First-principles data

* amorphous HfO2 with 6.7 OH per nm², reaction O-H* + GaMe3 → O-GaMe2* + CH4 (GaMe3 = trimethylgallium) at a full inhibitor layer of (dimethylamino)trimethylsilane (bound by SiMe3(NMe2) + H* → SiC3H9* + C2H7N; 2.5 per nm²), 1.19 nm² cell: optB88-vdW//r²SCAN+rVV10 (remark: not checked against measurements; one patch of a glass that a learned potential made) ΔE_TS (vs. separated reactants) -0.15 eV, ΔE‡ (from the adsorbed state) 0.55 eV, shift of the transition-state energy by the inhibitor, inhibited less uninhibited surface, each at its best site 0.36 eV, ΔE_r for forming the adsorbed products from the non-interacting reactants -1.71 eV, overall energy change of reaction from isolated reactants to isolated products -1.63 eV
* bare W(110), reaction HfCp(OMe)3 → C8H13HfO3* + H* (by C-H scission; HfCp(OMe)3 = (cyclopentadienyl)trimethoxohafnium) at a full inhibitor layer of aniline (bound by aniline → C6H6N* + ½ H2; 2.7 per nm²), less one molecule per cell,, 1.48 nm² cell: r²SCAN+rVV10 (remark: not checked against measurements; from a constrained structure, not a true saddle) ΔE_TS (vs. separated reactants) -1.28 eV, shift of the transition-state energy by the inhibitor, inhibited less uninhibited surface, each at its best site 2.02 eV